GeO2/Ge(110) stack, interface #1 by r2SCAN (remark: one small model of the interface; the same calculation in HSE06 missed its lab check) → VBO, Ge relative to a-GeO2, E_v(Ge) − E_v(a-GeO2) 2.54 eV, conduction band offset, E_C(a-GeO2) − E_C(Ge) 1.13 eV
stack of SiO2 on the polar faces of GaN, interface 2, between N-face (000-1) GaN and SiO2 by r2SCAN (remark: one small model of the interface; the same calculation in HSE06 missed its lab check) → hole barrier from GaN into amorphous SiO2 (VBM of GaN minus VBM of amorphous SiO2) 0.76 eV, conduction band step going from GaN up to amorphous SiO2 3.24 eV
stack of amorphous HfO2 on amorphous SiO2 (model 2), interface #2 by HISS (remark: one small model of the interface; the same calculation in HSE06 missed its lab check) → VBM of a-HfO2 referenced to the VBM of a-SiO2 0.58 eV, CBO, CBM of a-SiO2 minus CBM of a-HfO2 1.61 eV
stack of amorphous HfO2 on monolayer MoS2, interface #2 by HSE06+D3(BJ) (remark: one small model of the interface; this method missed its lab check) → valence band offset (VBM of monolayer MoS2 less that of amorphous HfO2) 0.91 eV, conduction band offset (CBM of amorphous HfO2 less that of monolayer MoS2) 2.52 eV
single-layer HfSe2 stacked on polar single-layer In2S3 with the α-In2Se3 structure, 1×1/1×1 interface, polar sheet strained to commensurability, its P toward HfSe2, contact on its CN = 4 side by rev-vdW-DF2 with spin-orbit coupling (remark: not checked against measurements) → valence band maximum of HfSe2 relative to that of the polar layer -0.069 eV, E_V − E_vac for HfSe2 (E_vac taken beneath the polar layer) -6.969 eV, energy of the HfSe2 conduction band bottom minus the vacuum energy under the polar layer -6.669 eV
stack of HfO2/SiO2 on Si(001) (model 2), interface 3, the second interface of SiO2 with HfO2 by r2SCAN (remark: one small model of the interface; the same calculation in HSE06 missed its lab check) → VBM of a-SiO2 referenced to the VBM of a-HfO2 -0.74 eV, CBO, CBM of a-HfO2 minus CBM of a-SiO2 -1.18 eV
stack of nitrided SiO2 on Si0.75Ge0.25(110) strained to Si, interface #1 by r2SCAN (remark: one small model of the interface; the same calculation in HSE06 missed its lab check) → hole barrier from Si0.75Ge0.25 into amorphous SiO2 (VBM of Si0.75Ge0.25 minus VBM of amorphous SiO2) 3.18 eV, conduction band step going from Si0.75Ge0.25 up to amorphous SiO2 2.64 eV
stack of SiO2 on the polar faces of 4H-SiC, interface 2, the C face, (000-1), of 4H-SiC against SiO2 by TASK (remark: one small model of the interface; the same calculation in HSE06 missed its lab check) → valence band offset (VBM of 4H-SiC less that of amorphous SiO2) 2.10 eV, conduction band offset (CBM of amorphous SiO2 less that of 4H-SiC) 3.44 eV
stack of nitrided SiO2 on Si(110), interface #1 by TASK (remark: one small model of the interface; the same calculation in HSE06 missed its lab check) → VBO, Si relative to a-SiO2, E_v(Si) − E_v(a-SiO2) 3.28 eV, conduction band offset, E_C(a-SiO2) − E_C(Si) 4.22 eV
single-layer WS2 stacked on polar single-layer Ga2S3 with the α-In2Se3 structure, 2×2/√3×√3 interface, twist θ = 30°, polar sheet strained to commensurability, its P toward WS2, contact on its CN = 4 side by r²SCAN+rVV10 (remark: not checked against measurements) → valence band maximum of WS2 relative to that of the polar layer -0.092 eV, E_V − E_vac for WS2 (E_vac taken beneath the polar layer) -7.366 eV, CBO (WS2 CBM minus polar-layer CBM) -0.286 eV, energy of the WS2 conduction band bottom minus the vacuum energy under the polar layer -5.463 eV